Computed values

[RPBE on rescaled r2SCAN geometries] AlTi₂N in P6₃/mmc, bound H–vacancy pair, with the vacancy on the Ti site,, H next to 1 Al and 2 Ti (remark: not checked against measurements): interstitial H–vacancy binding energy without zero-point correction (positive = attractive) = 0.38 eV, vacancy trap binding energy for the hydrogen interstitial (attraction positive, r2SCAN ZPVE included) = 0.36 eV
[transition-state theory on rev-vdW-DF2//r2SCAN+rVV10 (no better than guessing on published processes)] bare Ru(0001) versus methylated amorphous SiO₂ (SiOCH model) with 2.8 Si-CH₃ per nm² and 1.4 OH per nm², initial uptake of bis(2,4-dimethylpentadienyl)ruthenium after the inhibitor bis(dimethylamino)dimethylsilane (100 Pa; a full layer wherever it stays), precursor at 10 Pa (remark: this method missed its lab check on sticking probabilities; first steps on ideal surfaces, not a film's selectivity; one patch of a glass that a learned potential made; the slab may have a lower form; this approach missed its lab check on selectivity; uptake on Ru(0001) may be too high; uptake on SiOCH is rough): base-10 logarithm of the uptake rate on Ru(0001) relative to SiOCH at 150 °C = 10.1, base-10 logarithm of the uptake rate on Ru(0001) relative to SiOCH at 250 °C = 7.8, base-10 logarithm of the uptake rate on Ru(0001) relative to SiOCH at 350 °C = 6.2
[PBEsol] rutile-type TiO₂, stress-free, space group I212121 (remark: this method missed its lab check; its symmetry isn't settled): calculated band gap = 1.87 eV
[r2SCAN ΔSCF] amorphous indium gallium oxide with an atomic In:Ga ratio of 3:1, O atom (of a hydroxyl; neighbours Ga at 2.12 Å (which has 5 O), In at 2.23 Å (5 O), In at 2.25 Å (5 O); H at 0.989 Å; 0.99 Å from the defect) at interstitial H (charge +1; as a hydroxyl; nearest metals In at 2.4 Å, Ga at 2.6 Å, In at 2.7 Å, In at 2.9 Å and Ga at 3.2 Å) (remark: a learned potential made the glass; without the cell's charged background, about 0.2 eV higher per unit of positive charge): O 1s core-level binding energy shift relative to the O average in the defect-free film = 2.20 eV
[rev-vdW-DF2] Cu in place of one Si atom 4.4 Å below the Si-terminated tetragonal MoSi2(112) surface (remark: this method missed its lab check on pure metals): substitution energy of Cu for Si relative to bulk Cu and bulk Si = 1.69 eV
[rev-vdW-DF2] dissociation of adsorbed AlClF into adsorbed AlCl and F on the Al/Ni-terminated NiAl(110) surface (remark: this method puts whole depositions too far uphill): reaction energy E_rxn, non-interacting separate adsorbates = 0.78 eV
[RPBE at r2SCAN's lattice] wurtzite GaN in P6₃mc, P_N-Fe_Ga pair, charge +1, C3v symmetry, local vibrational mode: the highest of 2, mainly a stretch of Fe-P, in a phonon gap (remark: its lab check passed, but had no case like this): harmonic frequency ω = 440 1/cm
[RPBE] O vacancy near the interface of a HfO₂ and SiO₂ bilayer on Si(001), HfO₂ outermost, 0.3 Å into the Si from interface 1, the upper (001) face of Si against SiO2, total charge 0, reaction: among the atoms of Si-Si + HCl, a step that breaks Si-Si, Hf-Cl and O-H and forms Si-H, Si-Cl and Si-H (remark: one path at one site in one model; a more direct path may be much lower; an end point may not be fully relaxed; more than one step, with one saddle converged; not checked against measurements): Ea (forward) = 1.77 eV
[LAK ΔSCF on r2SCAN geometries] amorphous HfO2 between Ti3AlC(001) electrodes, added Si atom (bonded to 4 O at 1.61 to 1.66 Å; 3.2 Å into the amorphous HfO2 from the electrode's outer plane) at Si on Hf's site (3.2 Å into the amorphous HfO2 from the electrode's outer plane) in a stack (remark: atoms' shifts narrowly missed their lab check; one small model of the interface; the stack's own moments are left out; the oxide's binding energies are probably too high): Fermi-level-referenced Si 2p binding energy (calibrated with one measured line) = 103.99 eV
[optB88-vdW//r2SCAN+rVV10] clean Co(0001), reaction Ru(EtCp)2 → Ru(EtCp)* + EtCp* (Ru(EtCp)2 = bis(ethylcyclopentadienyl)ruthenium), 0.84 nm² cell (remark: r2SCAN+rVV10 missed its lab check on barriers; a higher saddle may lie on the way; crowded by its periodic images): energy of the transition state with respect to the separated reactants = -0.45 eV
[CCSD(T)//ωB97X-D3(BJ)] gaseous PtMe3, name: trimethylplatinum (remark: not checked against measurements; an electronic state is unsure): anion vertical electron detachment energy (VEDE) = 2.82 eV
[LDA on r2SCAN geometries] BeSe in F4̄3m, glide on (001) with slip vector 1/2[110], between atomic planes 1.29 Å apart (remark: not checked against measurements): unstable SFE with both in-plane and out-of-plane relaxation = 2660 mJ/m²